DFT results

| Formula | Space group | System | Theory | Remark | Result |
|---|---|---|---|---|---|
| FeCr3S4 | I-42m, No. 121 | at the lattice parameters of Cu3FeS4 | BLYP | doubtful | magnetization M 0.86 Bohr magnetons per atom |
| Os4IrCoSi2 | P-4m2 | on the lattice of Mo4IrCoSi2 | HSE06 | - | N(E) within ~0.2 eV of EF 0.519 states/eV per atom; electron spin polarization in an energy window around EF 19.48 %; maximum atom-resolved spin moment 2.141 μB |
| Pd4SrO8 | R-3m, No. 166 | -3% (0001) biaxial strain | BEEF-vdW | - | V/N 15.2 Å³ per atom |
| C4H8N2S2 | C2/c, No. 15 | P = 6 GPa | HSE06+D3 | - | length of lattice vector a 11.23 angstrom; b-axis lattice constant 4.499 angstrom; lattice constant c 9.775 angstrom; volumetric mass density 2.021 g cm⁻³; average nearest-neighbor distance 1.216 angstrom; distance from sulfur to the closest atom in its first coordination shell 1.788 angstrom |
| Y4PAsSb2 | P2/m, No. 10 | - | r2SCAN | - | N(E) within ~0.2 eV of EF 0.113 states/eV per atom |
| AlCsS2 | C2/c, No. 15 | - | HSE06 | - | bulk elastic modulus 16 GPa |
| ZnNi4Sc | F-43m, No. 216 | - | r2SCAN | - | N(E) within ~0.2 eV of EF 0.575 states/eV per atom |
| wurtzite-stannite Cu2CdGeS4 | Pmn21 | -0.5% biaxial strain in the (010) plane | PBEsol | - | strain energy per atom 0.455 meV/atom; mean biaxial stress (tension positive) -0.662 GPa |
| Ni2Co3Cu | Amm2, No. 38 | - | PBEsol | - | magnetization M 1.04 Bohr magnetons per atom |
| C18H12N2Te2 | C2, No. 5 | - | HSEsol | - | calculated direct gap Eg,dir 3.174 eV; hole effective mass (harmonic mean over directions) 2.382 m_e |
| Ag3CuIn2 | Amm2 | - | PBEsol | - | E_f -0.02 eV per atom |
| Fe2Si | P-3m1, No. 164 | -1.6% uniaxial strain parallel to [0001] | PBEsol | - | N(E) within ~0.2 eV of EF 0.570 states/eV per atom; electron spin polarization in an energy window around EF 53.40 %; maximum atom-resolved spin moment 2.504 μB; MAE (positive for easy axis) -0.047 meV/atom; magnetocrystalline anisotropy energy per unit volume (positive values favor an easy axis) -0.735 MJ/m³; mL (most magnetic element) 0.014 μB |
| HfNb3O8 | Pmmm, No. 47 | +2% uniaxial strain parallel to [100] | LAK | - | N(E) within ~0.4 eV of EF 0.466 states/eV per atom |
| SnCuNi2 | Fm-3m, No. 225 | - | r2SCAN | - | E_f -0.11 eV per atom |
| MgCa4SrSe6 | C2/m, No. 12 | - | HSE06 | - | calculated direct gap Eg,dir 3.586 eV; median photon energy of the optical transitions 6.887 eV |
| CoTa5 | P4/mmm, No. 123 | - | r2SCAN | - | volumetric mass density 15.94 g cm⁻³; average nearest-neighbor distance 2.771 angstrom; length of lattice vector a 3.211 angstrom; lattice constant c 9.737 angstrom; Co-site bond length averaged over the 8 nearest neighbours 2.706 angstrom |